First-principles data

GGA-PBE run on trigonal CsInI2 (P-3m1), (10-10) slab, 17.9 Å thick finished: surface energy σ = 0.07 J/m^2
GGA-PBEsol run on CaGa (Cmcm), (100) surface, 5.9 Å film finished: surface energy σ = 0.76 J/m^2
WC run on rhombohedral GaInO3 (R3c), (11-20) slab, 10.5 Å thick (remark: doubtful: it includes the strain energy of another functional's geometry) finished: surface energy σ = 1.34 J/m^2
GGA-PBEsol run on tetragonal ordered Ba0.5Sr0.5Ti0.5Hf0.5O3 (I-4), (100) slab, 11.4 Å thick finished: surface energy σ = 1.19 J/m^2
PET-OMAD-S (machine-learned potential) run on GaAl3P2Sb2 (R3m), (11-20) surface, 6.2 Å film finished: surface energy σ = 0.66 J/m^2
GGA-PBE run on monoclinic Ga2Al3NP4 (Cm), (010) slab, 5.6 Å thick (remark: doubtful: it includes the strain energy of another functional's geometry) finished: surface energy σ = 0.87 J/m^2
GGA-PBE run on trigonal ordered Cd0.5Zn0.5S0.5Se0.5 (P3m1), (11-20) slab, 8.2 Å thick finished: surface energy σ = 0.17 J/m^2
PET-OMat-S (machine-learned potential) run on tetragonal Ag2NiSn (P4/nmm), (100) slab, 6.3 Å thick finished: surface energy σ = 0.85 J/m^2
GGA-PBEsol run on trigonal Rh3Si2 (P-3m1), (0001) slab, 10.1 Å thick finished: surface energy σ = 1.90 J/m^2
MACE-MPA-0 (machine-learned potential) run on hexagonal WCu5 (P6322), (10-10) slab, 3.9 Å thick finished: surface energy σ = 1.82 J/m^2
GGA-PBEsol run on monoclinic VMoGe4 (P21/m), (100) slab, 12.6 Å thick finished: surface energy σ = 1.98 J/m^2
SevenNet-l3i5 (machine-learned potential) run on tetragonal AuZr2 (I4/mmm), (001) slab, 5.7 Å thick finished: surface energy σ = 1.58 J/m^2